Simulation summary

C7H6BFO2 (P-1) | r2SCAN+rVV10 shifted to the HSE06 gap | real part of the refractive index at 589 nm with the electric field 29° off the a axis: 1.50 | n (λ = 589 nm, E at 31° to b): 1.86 | refractive index at 32° from [001] at a wavelength of 589 nm: 1.93
BaCa2ZnSe4 (Cmcm) | r2SCAN+rVV10 shifted to the HSE06 gap | a-axis refractive index at 589 nm: 2.46 | index of refraction for b-polarized light (589 nm): 2.44 | refractive index at 589 nm for light polarized along c: 2.42
LiGa4I5 (I4) | r2SCAN+rVV10 shifted to the HSE06 gap | n⊥c (λ = 589 nm): 3.05 | refractive index at 589 nm for light polarized along c: 3.20
CuRe2(NH3)4O8 (P-1) | r2SCAN+rVV10 shifted to the HSE06 gap | n (λ = 589 nm, E at 27° to b): 1.80 | real part of the refractive index at 589 nm with the electric field 19° off the a axis: 1.82 | refractive index at 27° from [001] at a wavelength of 589 nm: 1.83